Compound, Space group, Case, Functional, Shortest He-Al distance [Å], Shortest He-Ru distance [Å], Distance of He from the nearest ideal Ru site (a vacated one) [Å]
RuAl, Pm-3m, "He at a vacancy trap on the Al sublattice, He next to 7 Al and 7 Ru, one Ru atom moved from its own site to a site of Al", r²SCAN, 2.52, 2.53, 0.13